Calculations on the (001) surface of Ba2La2MgTi3O12 in P1 with DFT (r2SCAN) yield a specific surface energy of 1.18 J m⁻².
Calculations on the (11-20) surface of Zr3N2 in R-3c with r2SCAN+rVV10 yield a specific surface energy of 2.63 J m⁻².
Calculations on a (1 1 1)-oriented monoclinic Sn1 Te5 surface in No. 10 with DFT (r2SCAN) yield a specific surface energy of 0.18 J m⁻².
With DFT (r2SCAN), we obtain for a (10-10)-oriented hexagonal Hf2 Sn1 surface in No. 194 a specific surface energy of 1.68 J m⁻².
With DFT (r2SCAN), we obtain for a (11-20)-oriented hcp vanadium surface in No. 194 (remark: perhaps lowered by a distortion) a specific surface energy of 1.72 J m⁻². In the lab, V (bcc, Im-3m) shows a mean surface energy of 2.5 J/m².
With DFT (r2SCAN), we obtain for a (01-12)-oriented trigonal Cu1 Rh2 surface in No. 164 a specific surface energy of 2.26 J m⁻².
Calculations on a (1 0 2)-oriented FeB-type hafnium monoboride surface in No. 62 with DFT (PBEsol) yield a specific surface energy of 2.67 J m⁻².
With r2SCAN+rVV10, we obtain for a (2 1 0)-oriented orthorhombic Se4 Sn1 Sr1 Zn1 surface in No. 43 (remark: may be polar) a specific surface energy of 0.57 J m⁻².
With DFT (r2SCAN), we obtain for a (1 0 2)-oriented tetragonal Cu1 Ga1 Hg2 S4 surface in No. 121 a specific surface energy of 0.37 J m⁻².
Calculations on a (0 1 0)-oriented orthorhombic Ba1 Li1 Te3 Y1 surface in No. 63 with DFT (r2SCAN) yield a specific surface energy of 0.48 J m⁻².
With DFT (r2SCAN), we obtain for a (0 0 1)-oriented monoclinic ordered AgAlTe0.5S1.5 surface in No. 5 a specific surface energy of 0.38 J m⁻².
Calculations on the (110) surface of NaAg4Ga2 in I4/mmm with DFT (r2SCAN) yield a specific surface energy of 0.70 J m⁻².
Calculations on the (100) surface of Ta2Pt3Se8 in Pbam with DFT (r2SCAN) yield a specific surface energy of 0.19 J m⁻².
Calculations on the (11-20) surface of ScCrO3 in R3c with DFT (r2SCAN) yield a specific surface energy of 1.82 J m⁻².
Calculations on the (21-31) surface of Li2Ni12Si7 in P-6 (no spin) with DFT (r2SCAN) yield a specific surface energy of 1.79 J m⁻².
Calculations on a (1 1 1)-oriented tetragonal Th2 Tl1 surface in No. 140 with DFT (r2SCAN) yield a specific surface energy of 1.12 J m⁻².
Calculations on a (0 1 0)-oriented monoclinic Ag2 Ge1 Hg1 S3 Se1 surface in No. 8 with DFT (r2SCAN) yield a specific surface energy of 0.34 J m⁻².
Calculations on a (21-30)-oriented trigonal Ca1 O8 Zn7 surface in No. 156 with DFT (r2SCAN) yield a specific surface energy of 0.99 J m⁻².
With DFT (r2SCAN), we obtain for a (1 0 -1)-oriented monoclinic Ca1 Cr1 La1 Mo1 O6 surface in No. 7 a specific surface energy of 1.48 J m⁻².
With DFT (r2SCAN), we obtain for a (1 1 1)-oriented monoclinic Bi5 Fe2 O12 surface in No. 12 a specific surface energy of 0.42 J m⁻².
With r2SCAN+rVV10, we obtain for a (10-17)-oriented rhombohedral Ca2 Cl1 Cu1 O2 surface in No. 166 a specific surface energy of 0.84 J m⁻².
Calculations on a (2 2 1)-oriented orthorhombic Al1 Ta3 surface in No. 63 with DFT (r2SCAN) yield a specific surface energy of 2.51 J m⁻².
With r2SCAN+U, we obtain for a (0 0 1)-oriented triclinic Mg1 Mn2 O8 P2 surface in No. 2 a specific surface energy of 0.49 J m⁻².
With DFT (r2SCAN), we obtain for a (2 1 1)-oriented tetragonal Al2 Mo1 O6 surface in No. 136 a specific surface energy of 1.00 J m⁻².